Computed values

formula  symmetry  case  method  result
full-Heusler Co2CrAl  -  -  r²SCAN  transport spin polarisation P_t (negative for minority spin) 100 %; lowest plasma frequency ω_p along any direction 2.87 eV; largest plasma energy ħω_p along any direction 2.87 eV; resistivity–mean free path product 16.8 10⁻¹⁶ Ω m²; minimum ρλ over the transport axes 16.8 10⁻¹⁶ Ω m²; resistivity–mean free path product along the least favorable axis 16.8 10⁻¹⁶ Ω m²
orthorhombic TiSnO4  Cmmm  (010)-oriented surface  r2SCAN+rVV10  IP 7.48 eV
cubic MgRuSb  F-43m  (210)-oriented surface  r2SCAN+rVV10  surface energy σ 0.86 J m⁻²
orthorhombic CuHg2Te3  Imm2  (130)-oriented surface  r2SCAN+rVV10  surface energy σ 0.36 J m⁻²
tetragonal Mn3Co4Ge  I4/mmm  (112)-oriented surface  RPBE  electron work function 3.95 eV
tetragonal Zn2GeSe4  I-4  -  r2SCAN+rVV10  ionisation energy of a hydrogen-like donor 22.8 meV; donor Bohr radius 30.9 Å; static relative permittivity ε_r screening a point charge 10.2
tetragonal GeO  P4/nmm  -  r2SCAN+rVV10  volumetric mass density 5.40 g/cc; energy above the convex hull of competing phases 295 meV/atom; cohesion energy 4.59 eV atom⁻¹
orthorhombic Cu2GeTeS2  Cmc21  -  derived from HSE06, and from the study of doping limits (r2SCAN, against HSE06's band edges)  doping-limit window width 1.49 eV